Simulation summary

SrRuIrSi2 (I-4m2, No. 119) was studied in r2SCAN, where its theoretical energy gap equals 0.00 eV.